Calculated properties

Mg on Al's site next to Si on Al's site in wurtzite AlN [P63mc] (charge +1, spin 1/2, about C1 symmetry, nucleus: Al with 4 N at 1.86 to 1.91 Å, 1.9 Å from the atom with the most spin) was studied in HSE06 (remark: the isotropic part lacks core polarization), where its isotropic ²⁷Al HFCC equals -27.8 MHz and its ²⁷Al anisotropic hyperfine constant b (A∥ = a + 2b) equals 1.26 MHz.
Within DD-PBE0 on HSE06 geometries, the F_O-C_Al associate in α-alumina [R-3c] (charge +3, spin 1/2, about C1 symmetry, nucleus: Al with 6 O at 1.83 to 2.00 Å, 1.88 Å from the atom with the most spin) (remark: the isotropic part lacks core polarization) is found to have an isotropic ²⁷Al HFCC of -25.8 MHz and a ²⁷Al anisotropic hyperfine constant b (A∥ = a + 2b) of 1.11 MHz.